{"compound": "BaAl2Te2Se2", "space_group": "Cccm", "system": "(011) surface", "method": "the study of adsorption in HSE06+D4 (starting from r²SCAN+rVV10's structures)", "O adsorption energy (HSE06+D4) [eV]": 0.64, "S adsorption energy (HSE06+D4) [eV]": -0.21, "ΔE_O* − ΔE_S* at the HSE06-D4 level [eV]": 0.849}
{"compound": "CuGa₅Sc", "space_group": "No. 123", "system": "(111) slab", "method": "r²SCAN", "E_surf [J/m2]": 0.81}
{"compound": "AlMo₄V₅", "space_group": "No. 123", "method": "r²SCAN+rVV10", "density [g/cm3]": 7.75, "E_hull (compound itself excluded from the hull) [meV per atom]": 33, "cohesion energy [eV per atom]": 5.40, "N(EF) [per eV per atom]": 0.53}
{"compound": "Sc₃Tc", "space_group": "No. 194", "method": "r²SCAN", "density [g/cm3]": 4.84, "E_hull (compound itself excluded from the hull) [meV per atom]": 138, "cohesion energy [eV per atom]": 4.63, "N(EF) [per eV per atom]": 0.63}
{"compound": "Ga₃Y₅", "space_group": "No. 193", "method": "r²SCAN", "net magnetization [μB/atom]": 0.11}
{"compound": "Ge₁₅RhSe₈Te₈", "space_group": "No. 1", "method": "HSE06", "calculated band gap [eV]": 0.67}
{"compound": "HfZn₄", "space_group": "No. 87", "system": "(110) slab, slab: large", "method": "the study of adsorption in BEEF-vdW (on RPBE's structures)", "BEEF-vdW error estimate for E_ads(H) [eV]": 0.07, "BEEF-vdW error estimate for E_ads(N) [eV]": 0.45, "σ_BEEF-vdW(ΔE_ads(H) − ΔE_ads(N)) [eV]": 0.42}
{"compound": "Mg₂O₅Te", "space_group": "No. 63", "method": "G0W0@r²SCAN", "calculated minimum direct gap minus fundamental gap from G0W0, excluding exciton binding [eV]": 0.00}